Calculated properties

Task: estimate the ωB97M-V//ωB97X-D3(BJ) result for gaseous NbCl5(PMe3) (name: pentachloro(trimethylphosphine)niobium).
Answer: proportion of Cl 3p character in the vertically ionised molecular orbital 38 %, proportion of P 3p character in the vertically ionised molecular orbital 35 %, proportion of C 2p character in the vertically ionised molecular orbital 8 %, proportion of Nb 4d character in the vertically ionised molecular orbital 6 %, proportion of P 3s character in the vertically ionised molecular orbital 6 % and proportion of H 1s character in the vertically ionised molecular orbital 5 %

Q: What does PBEsol ΔSCF on HSE06 geometries give for an added O atom (bonded to 1 H at 0.96 Å, 1 Ga at 1.89 Å and 1 Al at 1.96 Å; 0.9 Å into the amorphous Al2SiO5 from the interface at the Ga face (0001) of GaN) at a Ga dangling bond (backed by three N) with added OH (charge 0; 0.2 Å into the amorphous Al2SiO5 from the interface at the Ga face (0001) of GaN) in a stack of Al2SiO5-on-GaN heterostructure with (0001) substrate orientation (remark: atoms' shifts narrowly missed their lab check; one small model of the interface)?
A: The O 1s BE shift (reference: mean peak position inside the amorphous Al2SiO5, defect absent) is -0.02 eV, the initial-state term of the O 1s XPS chemical shift, measured from the mean peak position within the amorphous Al2SiO5 layer of the model without the defect is 0.32 eV and the core-hole relaxation contribution to the O 1s chemical shift vs. the defect-free a-Al2SiO5 interior average is -0.34 eV.

Task: estimate the DFT-r2SCAN result for the hydrogen interstitial paired with a zinc-site vacancy in zinc blende ZnSe [F-43m, #216] (charge state -1).
Answer: Bader charge on a single Se atom at 2.1 Å from the defect centre -0.38 e, average Bader charge of 3 Se atoms 2.5 Å from the defect center -0.76 e, average Bader charge of 3 Zn atoms 3.6 Å from the defect center 0.80 e, average Bader charge of 5 Zn atoms 4.0 Å from the defect center 0.79 e and average Bader charge of 3 Zn atoms 4.4 Å from the defect center 0.79 e

Q: What does transition-state theory with Eckart tunneling on PW6B95-D3(BJ)//ωB97X-D3(BJ) give for the reaction of BCl3 with CH3CH2OH to form BCl2OCH2CH3 and HCl in the gas phase (remark: the same calculation in ωB97M-V missed its lab check on rates)?
A: The log10 of the high-pressure-limit rate constant (cm³ molecule⁻¹ s⁻¹) at 100 °C is -17.4, the log10 of the high-pressure-limit rate constant (cm³ molecule⁻¹ s⁻¹) at 200 °C is -16.8, the log10 of the high-pressure-limit rate constant (cm³ molecule⁻¹ s⁻¹) at 300 °C is -16.3 and the log10 of the high-pressure-limit rate constant (cm³ molecule⁻¹ s⁻¹) at 400 °C is -16.0.

Q: What does r2SCAN+rVV10//rev-vdW-DF2 give for SiHI* on Si-terminated HfSi(210) (cell axes b < c < a) (remark: the same calculation in rev-vdW-DF2 missed its lab check)?
A: The formation energy referenced to gas-phase SiH4, HI and H2 is -2.00 eV.

Task: estimate the DD-PBE0 on HSE06 geometries result for the hydrogen interstitial paired with zirconium on the aluminum site in wurtzite AlN [P6_3mc, #186] (charge -1, spin 1/2, about Cs symmetry, nucleus: Zr with 1 H at 1.85 Å and 5 N at 2.09 to 2.81 Å, part of the defect and with the most spin) (remark: hardly checked against measurements for such a metal; the orbital term is left out, and may be large; the isotropic part lacks core polarization).
Answer: ⁹¹Zr dipolar hyperfine term T (A∥ = a_iso + 2T) -14.4 MHz

Q: What does DFT-r2SCAN give for Ru on Pt's site at the coherent twin boundary on (111) in Pt [Fm-3m]?
A: The magnetic moment of the ruthenium atom on the lattice site closest to the fault is 1.63 μ_B and the m_Ru away from the fault (bulk-like site) is 1.58 μ_B.

Q: What does HSE06 ΔSCF on r2SCAN geometries give for an O atom (neighbours Zn at 1.96 Å (which has 4 O), Ga at 2.04 Å (5 O), In at 2.11 Å (6 O), Zn at 2.24 Å (5 O); 3.94 Å from the defect) at an O vacancy holding two H (charge 0; as two H on metals; the missing O was bonded to 2 In and 1 Zn; nearest metals Zn at 2.0 Å, In at 2.1 Å, Zn at 2.9 Å, In at 3.1 Å and Zn at 3.4 Å) in amorphous In-Ga-Zn oxide (In:Ga:Zn = 2:1:2) (remark: not checked against measurements; a learned potential made the glass; includes a lasting rearrangement of the glass)?
A: The O 1s core-level shift (CLS) from the mean O binding energy in the pristine film is -0.41 eV.